First-principles data

At the r2SCAN+rVV10 level, a (10-14) slab of rhombohedral Co2AlRh3Se2S6 [R-3m, #166] shows a γ_surf of 1.28 J/m².